Simulation summary

## C₁₀H₈ClMnN₃O₂ (P1̄, triclinic)
r2SCAN+rVV10 results
mean Mn Bader volume: 12.1 Å3
mean C Bader volume: 9.5 Å3
mean O Bader volume: 16.9 Å3
mean N Bader volume: 11.9 Å3
mean H Bader volume: 6.0 Å3
mean Cl Bader volume: 34.3 Å3

## ordered SrMg₂.₅Zn₂.₅ (Pmmm, orthorhombic)
DFT (r2SCAN) results
remark: metallic, and in good metals electrons carry most of the heat
bulk/shear modulus ratio: 1.35
longitudinal elastic wave velocity (v_l): 4.63 km/s
transverse acoustic velocity: 2.83 km/s
Debye sound velocity v_D: 3.13 km/s
θ_Debye: 331 K
theoretical minimum κ_L: 0.73 W/m·K

## Pd-In-Sn compound Pd₉InSn₂ (P4/mmm, tetragonal)
DFT (r2SCAN) results
interband contribution to ε_2 at 0.5 eV: 37
interband contribution to ε_2 at 0.75 eV: 26
interband contribution to ε_2 at 1 eV: 25
interband contribution to ε_2 at 1.25 eV: 44
interband contribution to ε_2 at 1.5 eV: 52
interband contribution to ε_2 at 2 eV: 31

## Sc-Zn-Ga compound Sc₃Zn₄Ga₄ (Immm, orthorhombic)
DFT (r2SCAN) results
electronic density of states at the Fermi level N(E_F): 0.45 per eV per atom